Calculated properties

According to HISS, Li2CaBr4 [C2/m] has a theoretical band gap of 6.46 eV.
According to DFT-HSE06, TiTa₂Ru₄Al(110) surface [P4/mmm, tetragonal] (6.6 Å thick layer) has a theoretical band gap of 0.00 eV.